Computed values

When MoOF4 adsorbed on clean (110) facet of W (surface cell area 1.13 nm²) is calculated with r2SCAN+rVV10 (remark: the adsorbed molecule has a nearly broken bond), the shortest molybdenum–tungsten distance, from the molecule to the surface is 2.69 angstrom, the shortest fluorine–tungsten distance, from the molecule to the surface is 2.00 angstrom, the shortest oxygen–tungsten distance, from the molecule to the surface is 2.01 angstrom, the maximum Mo-F bond strain in the molecule on adsorption is 22 % and the net charge of the adsorbed molecule by Bader charge analysis is -1.71 e.